Simulation summary

Task: estimate the r2SCAN meta-GGA result for amorphous Ni₅₀Ta₅₀ with one added Au atom (relaxed from the largest voids, mean over sites) (remark: a learned potential made the glass).
Answer: net atomic charge of Au at its resting site from Bader analysis -1.28 e, Bader volume of Au at rest 20.2 Å³, Au magmom, relaxed site 0 μ_B and shortest interatomic distance from Au after relaxation 2.55 angstrom